Computed values

Ca$_{9}$CdO$_{10}$ (space group No. 12), native Ca interstitial ($\mathrm{Ca_{i}}$)
functional: DD-RSH-CAM
remark: further charges may be stable
charge-state transition level (2+/0) referenced to the VBM: 5.24 eV
charge-state transition level (2+/0) under the CBM: 1.26 eV

(10$\bar{1}$0) Sr$_{2}$CaBi$_{2}$ surface (space group No. 164), top layer a half layer of Ca, then SrBi
functional: r2SCAN+rVV10
γ$_{surf}$: 0.63 J/m²

BaNb$_{4}$O$_{6}$ (space group No. 123), Ni as a dilute alloying solute
functional: r2SCAN
remark: it replaces Nb; with a chemical potential of -0.21 eV for the replaced atom
solution enthalpy referenced to the pure solute element: 2.10 eV

Zn$_{3}$Mo$_{2}$O$_{9}$ (space group No. 11), Al on the Zn site ($\mathrm{Al_{Zn}}$), 2a (0, 0, 0)
functional: r2SCAN with HSE06 band edges
remark: further charges may be stable
free-to-bound emission linewidth at 300 K (hole capture in charge state 0): 0.70 eV